Task: estimate the r²SCAN result for a neutral interstitial H atom (Hᵢ) in YbMgGe (Pnma, #62) (24-atom cell) (remark: doubtful).
Answer: density of states within about 0.4 eV of the Fermi level 4.858 states/eV per atom

Q: What does HSE06 give for a neutral In-site vacancy (V_In) (site 2 of 3) in Sc₃In₅ (Cmmm, #65) (32-atom cell)?
A: The density of states within about 0.4 eV of the Fermi level is 0.490 states/eV per atom.

Q: What does PBEsol give for a substitutional Cd impurity at the Au site (Cd_Au) in BaAu₂Sn (R3̄m, #166) (1 in 16)?
A: The density of states within about 0.4 eV of the Fermi level is 0.451 states/eV per atom.

Task: estimate the r2SCAN+rVV10 result for a neutral Nb-site vacancy (V_Nb) in NbPd₆Cu (P4/mmm, #123) (32-atom cell).
Answer: density of states within about 0.4 eV of the Fermi level 0.883 states/eV per atom

Task: estimate the r²SCAN result for Au substituting for Cu (site 1 of 2) in PdNi4Cu3 (P2/c) (1 in 12).
Answer: density of states within about 0.4 eV of the Fermi level 0.849 states/eV per atom, spin polarisation near the Fermi level -62.24 %, net spin moment of the cell 11.35 μB and largest spin moment on one atom 0.771 μB

Task: estimate the HSE06 result for a neutral Pd-site vacancy (V_Pd) (4-fold site) in Sr₂PtPd₃Si₄ (C222, #21) (30-atom cell).
Answer: density of states within about 0.4 eV of the Fermi level 0.376 states/eV per atom

Q: What does HSE06+D3(BJ) give for a neutral Te-site vacancy (V_Te) (site 3 of 5) in In₂Sb₂SeTe₅ (Cm, #8) (30-atom cell)?
A: The density of states within about 0.4 eV of the Fermi level is 0.092 states/eV per atom.

Q: What does r2SCAN+SOC give for a substitutional Ti impurity at the Mo site (Ti_Mo) (15-fold site) in Mo₄Ni₃ (Cmmm, #65) (1 in 16)?
A: The density of states within about 0.4 eV of the Fermi level is 1.087 states/eV per atom.

Task: estimate the PBEsol result for a neutral P-on-As antisite (P_As) in Al₄N₂PAs (R3m, #160) (32-atom cell).
Answer: density of states within about 0.4 eV of the Fermi level 0.120 states/eV per atom

Task: estimate the r2SCAN+rVV10 result for a neutral W vacancy (site 1 of 3) in W5Mo3 (P4/mmm) (32-atom cell).
Answer: density of states within about 0.4 eV of the Fermi level 0.542 states/eV per atom

Task: estimate the HSE06+D3(BJ) result for Nb₉Bi₂S₁₆ (Cm, #8) (middle pair).
Answer: density of states within about 0.4 eV of the Fermi level 0.410 states/eV per atom

Q: What does PBEsol give for a substitutional B impurity at the C site (B_C) (next to 2 Al) in Y₅Al₃C₄ (P4/mbm, #127) (12.5% B)?
A: The density of states within about 0.4 eV of the Fermi level is 0.381 states/eV per atom.

Task: estimate the r2SCAN+rVV10 result for a substitutional Zn impurity at the Pd site (Zn_Pd) in PdNi₃GeSi₃ (R3, #146) (1 in 4).
Answer: density of states within about 0.4 eV of the Fermi level 0.394 states/eV per atom

Task: estimate the PBEsol result for a substitutional Ge impurity at the Si site (Ge_Si) in Fe₂Al₃Si (Fd3̄m, #227) (1 in 4).
Answer: density of states within about 0.4 eV of the Fermi level 0.602 states/eV per atom

Task: estimate the PBEsol result for a substitutional In impurity at the Mg site (In_Mg) in CaMg₂Ir (Cmcm, #63) (1 in 16).
Answer: density of states within about 0.4 eV of the Fermi level 0.451 states/eV per atom

Task: estimate the LDA result for Sc₃ZrCo₈ (R3m, #160) (remark: doubtful: the cells may be in different spin or electronic states, so their differences needn't come from the stated change).
Answer: density of states within about 0.4 eV of the Fermi level 1.312 states/eV per atom